Calculated properties

With PET-OMat-S (machine-learned potential), we obtain for In3Ni7 [C2/m] a lowest q = 0 optical phonon frequency ν_opt (minus sign if imaginary) of 78.80 cm⁻¹. With PET-OMat-S+D3(BJ) (machine-learned potential), we obtain for BBiCaS4 [C2/m] a lowest q = 0 optical phonon frequency ν_opt (minus sign if imaginary) of 27.07 cm⁻¹. With PET-MAD-S 1.6+D3(BJ) (machine-learned potential), we obtain for Cd3S2Te3Zn2 [R3m] a lowest q = 0 optical phonon frequency ν_opt (minus sign if imaginary) of 15.35 cm⁻¹. With DFT (PBEsol), we obtain for RaAgSF [P4/nmm] a lowest q = 0 optical phonon frequency ν_opt (minus sign if imaginary) of 47.22 cm⁻¹. With PET-MAD-S 1.6 (machine-learned potential), we obtain for Al3CuGe2Sc2Y [Amm2] a lowest q = 0 optical phonon frequency ν_opt (minus sign if imaginary) of 122.7 cm⁻¹. Calculations on CaO3Sn2 [Pnma] with rVV10 yield a lowest q = 0 optical phonon frequency ν_opt (minus sign if imaginary) of 20.31 cm⁻¹. With DFT (PBEsol), we obtain for Cl6CsInV [P312] (remark: not the ground state) a lowest q = 0 optical phonon frequency ν_opt (minus sign if imaginary) of 45.70 cm⁻¹. With MACE-MPA-0 (machine-learned potential), we obtain for Al2As5BIn2 [R3m] a lowest q = 0 optical phonon frequency ν_opt (minus sign if imaginary) of 33.10 cm⁻¹. Calculations on Co3Ni2Pt [P3m1] with PET-OMat-S (machine-learned potential) yield a lowest q = 0 optical phonon frequency ν_opt (minus sign if imaginary) of 61.10 cm⁻¹. Calculations on Au2NbTa [Cmm2] with PET-OMat-S (machine-learned potential) yield a lowest q = 0 optical phonon frequency ν_opt (minus sign if imaginary) of 35.94 cm⁻¹. With rVV10, we obtain for Se5Sn [C2/m] a lowest q = 0 optical phonon frequency ν_opt (minus sign if imaginary) of 39.00 cm⁻¹. With PET-MAD-S 1.6 (machine-learned potential), we obtain for Ga3Al2As3Sb2 [Cm] a lowest q = 0 optical phonon frequency ν_opt (minus sign if imaginary) of 60.05 cm⁻¹. Calculations on SrPtAl2Si [I4mm] with PET-OMAD-S (machine-learned potential) yield a lowest q = 0 optical phonon frequency ν_opt (minus sign if imaginary) of 110.9 cm⁻¹. Calculations on GeInTe3 [P21/m] with DFT-LDA yield a lowest q = 0 optical phonon frequency ν_opt (minus sign if imaginary) of 22.82 cm⁻¹. Calculations on Al2HfTi2 [P4/mbm] with DFT (PBEsol) yield a lowest q = 0 optical phonon frequency ν_opt (minus sign if imaginary) of 71.93 cm⁻¹. With DFT (PBEsol), we obtain for Al5Co2Ir2Ni [P2/m] a lowest q = 0 optical phonon frequency ν_opt (minus sign if imaginary) of 112.1 cm⁻¹. With DFT (PBEsol), we obtain for Cu2FePt [P4mm] a lowest q = 0 optical phonon frequency ν_opt (minus sign if imaginary) of 110.7 cm⁻¹. With DFT (PBEsol), we obtain for GaNi2Y [R-3m] a lowest q = 0 optical phonon frequency ν_opt (minus sign if imaginary) of 113.9 cm⁻¹. With EAM (force field), we obtain for CuPt5 [Cmmm] a lowest q = 0 optical phonon frequency ν_opt (minus sign if imaginary) of 92.70 cm⁻¹. With PET-OMAD-S (machine-learned potential), we obtain for MoRh2Zn [P4/mmm] a lowest q = 0 optical phonon frequency ν_opt (minus sign if imaginary) of 136.0 cm⁻¹. Calculations on AuC2Hf4P [P-6m2] with PET-OMAD-S (machine-learned potential) yield a lowest q = 0 optical phonon frequency ν_opt (minus sign if imaginary) of 60.84 cm⁻¹. With Stillinger-Weber (force field), we obtain for CdZn2STe2 [Imm2] a lowest q = 0 optical phonon frequency ν_opt (minus sign if imaginary) of 68.31 cm⁻¹. With DFT (PBEsol), we obtain for Ge4Ni [P4/nbm] a lowest q = 0 optical phonon frequency ν_opt (minus sign if imaginary) of -44.74 cm⁻¹. Calculations on Au2Bi2Sn [P21/m] with DFT (PBEsol) yield a lowest q = 0 optical phonon frequency ν_opt (minus sign if imaginary) of 18.58 cm⁻¹.